First-principles data

## OsClBr3 (space group Cc), Nb substituting for Os, 1 in 6
rVV10 results
ΔE<sub>sub</sub>: -4.25 eV

## HfPdAgIn (space group F-43m), Cd substituting for In, 1 in 8
HSE06 results
remark: doubtful
ΔE<sub>sub</sub>: 0.46 eV

## MgO<sub>4</sub>V<sub>2</sub> (space group I4<sub>1</sub>/amd), Sb<sub>V</sub>, 1 in 8
HSE06 results
remark: doubtful: it includes the strain energy of another functional's geometry
ΔE<sub>sub</sub>: 5.89 eV

## BaPtZn (space group P6<sub>3</sub>/mmc), Sr<sub>Ba</sub>, 1 in 8
r²SCAN results
ΔE<sub>sub</sub>: -0.07 eV

## Co<sub>3</sub>Si (space group P6<sub>3</sub>/mmc), Ga<sub>Si</sub>, 1 in 6
GGA-PBEsol results
remark: doubtful: the cells may be in different spin or electronic states, so their differences needn't come from the stated change
ΔE<sub>sub</sub>: 1.51 eV

## CuAl2O4 (space group I41/amd), Se substituting for Cu, 1 in 4
GGA-PBEsol results
ΔE<sub>sub</sub>: 1.80 eV

## BaSrRhO3 (space group C2/m), S substituting for O (site 2 of 3), 1 in 18
HSE06 results
remark: doubtful: it includes the strain energy of another functional's geometry
ΔE<sub>sub</sub>: 1.99 eV

## AgAl<sub>3</sub>Cu<sub>4</sub> (space group Pmma), Cd<sub>Ag</sub>, 1 in 4
HSE06 results
ΔE<sub>sub</sub>: 0.28 eV

## BW<sub>2</sub> (space group I4/mcm), F<sub>B</sub>, 1 in 8
vdW-DF3-opt2 results
remark: doubtful: it includes the strain energy of another functional's geometry
ΔE<sub>sub</sub>: 3.14 eV

## Cr (space group Pm-3n), Cu<sub>Cr</sub> (12-fold site), 1 in 32
HSE06 results
ΔE<sub>sub</sub>: 1.18 eV

## stannite-type CdCu<sub>2</sub>S<sub>4</sub>Sn, Mo<sub>Sn</sub>, 1 in 5
PET-OMat-S (machine-learned potential) results
ΔE<sub>sub</sub>: 0.66 eV

## Sc4AsSb3 (space group Cmmm), Bi substituting for As, 1 in 4
r²SCAN results
ΔE<sub>sub</sub>: 1.38 eV

## Hf<sub>2</sub>N<sub>3</sub>Zr<sub>2</sub> (space group Cm), S<sub>N</sub> (site 3 of 6), 1 in 18
MS0 results
remark: doubtful: it includes the strain energy of another functional's geometry
ΔE<sub>sub</sub>: 2.16 eV

## AuBa<sub>2</sub>Mg (space group R3m), Pb<sub>Mg</sub>, 1 in 7
rev-vdW-DF2 results
remark: doubtful: it includes the strain energy of another functional's geometry
ΔE<sub>sub</sub>: -0.31 eV

## BiMgRb (space group P4/nmm), Sb<sub>Bi</sub>, 1 in 8
AM05 results
ΔE<sub>sub</sub>: -0.28 eV

## Ge<sub>3</sub>Sc<sub>4</sub> (space group I-43d), In<sub>Ge</sub>, 1 in 12
TM results
remark: doubtful: it includes the strain energy of another functional's geometry
ΔE<sub>sub</sub>: 1.64 eV

## AlTi<sub>3</sub> (space group P6<sub>3</sub>/mmc), Nb<sub>Al</sub>, 1 in 6
rev-vdW-DF2 results
remark: doubtful: it includes the strain energy of another functional's geometry
ΔE<sub>sub</sub>: 1.86 eV

## Ge<sub>2</sub>Mn (space group I4/mcm), Zn<sub>Mn</sub>, 1 in 8
GGA-PBEsol results
ΔE<sub>sub</sub>: 0.80 eV

## IrMgPtTi (space group I-4m2), Ni<sub>Pt</sub>, 1 in 8
HSE06 results
ΔE<sub>sub</sub>: 1.47 eV

## HfPd2In (space group P4/mmm), Pb substituting for In, under +1.6% of biaxial strain in the (001) plane (on the ordered crystal's own axes), 1 in 8
r²SCAN results
remark: doubtful: it includes the strain energy of another functional's geometry
ΔE<sub>sub</sub>: 0.48 eV

## Ir<sub>3</sub>Mo (space group P6<sub>3</sub>/mmc), Si<sub>Ir</sub>, 1 in 18
r²SCAN results
ΔE<sub>sub</sub>: 0.55 eV

## HfO<sub>8</sub>Ti<sub>3</sub> (space group Immm), F<sub>O</sub> (site 2 of 3), 1 in 32
HSE06 results
ΔE<sub>sub</sub>: -0.60 eV

## PdSe<sub>6</sub>Ta<sub>2</sub> (space group C2/m), As<sub>Se</sub> (site 3 of 3), 1 in 30
SevenNet-l3i5 (machine-learned potential) results
remark: doubtful: it includes the strain energy of another functional's geometry
ΔE<sub>sub</sub>: 0.92 eV

## Al<sub>3</sub>As<sub>8</sub>Ga<sub>2</sub>In<sub>3</sub> (space group Cm), Zn<sub>Ga</sub> (site 1 of 2), 1 in 6
HSE06 results
ΔE<sub>sub</sub>: 1.06 eV